First-principles data

Mo₂WSe₃Te₃, nanosheet; mTASK (remark: doubtful); conduction band minimum below the vacuum level 3.17 eV
ZrSn2PtSe8 in C2, sheet, 2 layers; BEEF-vdW; conduction band minimum below the vacuum level 5.22 eV
Sc2CSe in R3m, (11-20) surface, 5.6 Å film; hybrid DFT (HSE06); conduction band minimum below the vacuum level 2.53 eV
ZrBaN₂, (100)-cut slab, ≈10 Å thick, Ba → Ca substitution at the outermost Ba sites; vdW-DF3-opt1; conduction band minimum below the vacuum level 2.11 eV
SnCdSb₂, (110)-cut slab, ≈14 Å thick, Sb → Bi substitution at the outermost Sb sites; HSEsol; conduction band minimum below the vacuum level 4.15 eV
GaInAsSb(010) surface in Cm, slab thickness = 8.6 Å; DFT (LDA); conduction band minimum below the vacuum level 4.04 eV
GaInTe₂ in P3̄m1, nanosheet, 2-layer stack; r²SCAN+D3(BJ); conduction band minimum below the vacuum level 3.92 eV
ZnLi₄N₂(112̄0) surface in R3̄m, slab thickness = 5.4 Å; mBEEF; conduction band minimum below the vacuum level 2.67 eV
Bi₂PdCs₂(010) surface in Cmcm, slab thickness = 22.7 Å; DFT (PBEsol); conduction band minimum below the vacuum level 2.08 eV
MnTlLi₂Br₆(100) surface in P1̄, slab thickness = 10.4 Å; HSEsol (remark: doubtful: the cells may differ in a second way, such as a distortion that only some of them made, so their differences needn't come from the stated change); conduction band minimum below the vacuum level 6.25 eV
CuAsSe2, (100) film, about 8 Å thick (on the ordered crystal's own axes), with P for the outermost As; DFT (r2SCAN); conduction band minimum below the vacuum level 4.75 eV
TaCoBaO₅(110) surface in C2/c, slab thickness = 10.6 Å; hybrid DFT (HSE06); conduction band minimum below the vacuum level 2.74 eV
CoZr₂S₄(010) surface in Cm, slab thickness = 3.6 Å; hybrid DFT (HSE06); conduction band minimum below the vacuum level 4.22 eV
chromium(III) oxide(010) surface in Immm, slab thickness = 3.9 Å; PBEsol+U (remark: not the ground state); conduction band minimum below the vacuum level 3.86 eV [experimental value: Cr2O3 (R-3c): electron affinity 3.93 eV]
indium monotelluride in R3̄m, nanosheet, 2-layer stack; r²SCAN+D3(BJ); conduction band minimum below the vacuum level 3.96 eV
SnZrO₄(001) surface in C2/c, slab thickness = 7.6 Å; hybrid DFT (HSE06); conduction band minimum below the vacuum level 3.33 eV
MgCd4O5 in I-4, (100) surface, 15.7 Å film; DFT (r2SCAN); conduction band minimum below the vacuum level 5.58 eV
BiYO₃(0001) surface in R3̄, slab thickness = 9.8 Å; MS1; conduction band minimum below the vacuum level 3.24 eV
CdCaCs₂I₆, (101̄0)-cut slab, ≈7 Å thick, I → Br substitution at the outermost I sites; WC; conduction band minimum below the vacuum level 2.63 eV
In₂CuAgS₄(100) surface in I4̄2m, slab thickness = 8.5 Å; DFT (r2SCAN); conduction band minimum below the vacuum level 5.27 eV
CoAuF₆, Rh(Co) defect in a sheet, on 1 of 4 sublattice sites; vdW-DF-cx; conduction band minimum below the vacuum level 7.49 eV
MgCaGe(100) surface in Pnma, slab thickness = 11.1 Å; DFT (r2SCAN); conduction band minimum below the vacuum level 1.75 eV
BiRhSe(001) surface in P2₁3, slab thickness = 6.3 Å; hybrid DFT (HSE06); conduction band minimum below the vacuum level 4.47 eV
GaAl3As2Sb2 in P3m1, (11-20) surface, 6.3 Å film; DFT (LDA); conduction band minimum below the vacuum level 4.55 eV
WMgCa₂N₄(110) surface in Pmn2₁, slab thickness = 9.5 Å; DFT (PBEsol); conduction band minimum below the vacuum level 1.51 eV
LiCsCl₂(001) surface in P4/nmm, slab thickness = 9.4 Å; HISS; conduction band minimum below the vacuum level 0.70 eV
InScS₃ in P2₁/m, nanosheet, number of layers: 1; vdW-DF2; conduction band minimum below the vacuum level 4.87 eV
Sc₂Sr₂BaO₆(101) surface in I4/mmm, slab thickness = 12.0 Å; DFT (PBEsol); conduction band minimum below the vacuum level 1.84 eV
ZnCd₂SeTe₂(010) surface in Cmc2₁, slab thickness = 3.8 Å; sX-LDA; conduction band minimum below the vacuum level 3.66 eV
Rb2AgRhCl6 in Fm-3m, (110) surface, 7.0 Å film; hybrid DFT (HSE06); conduction band minimum below the vacuum level 4.87 eV
Bi₂Sb₂S₃Te₃ in Pm, nanosheet, number of layers: 1; HSEsol+SOC; conduction band minimum below the vacuum level 5.03 eV
PdTe₅(100) surface in P2/m, slab thickness = 5.1 Å; hybrid DFT (HSE06); conduction band minimum below the vacuum level 5.02 eV